Computed values

Crystal & Space group & Method & Result \\
\hline
HfZrN2O & I4mm & PBEsol & average volume per atom 17.3 Å³/atom \\
Hf2As & I4/mmm & PET-OMAD-S (machine-learned potential) & Voigt–Reuss–Hill shear modulus 42.65 GPa; Young's modulus (Voigt–Reuss–Hill average) 115.2 GPa; stiffness matrix element C11 165.2 GPa; stiffness matrix element C12 123.7 GPa; stiffness matrix element C13 85.29 GPa; stiffness matrix element C33 243.8 GPa \\